DFT results

| Formula | System | Theory | Remark | C_Q(¹⁷O) [MHz] | EFG asymmetry parameter η |
|---|---|---|---|---|---|
| amorphous InGaZnO4 | O atom (bonded to 1 In and 2 Ga; 3.99 Å from the defect) at interstitial H (charge -1; as H on metal; nearest metals Zn at 1.6 Å, In at 2.1 Å, Zn at 2.8 Å, In at 3.0 Å and Ga at 3.3 Å) | DFT-r2SCAN | such values missed their lab check; a learned potential made the glass; usually not the lowest form at this charge | 5.01 | 0.65 |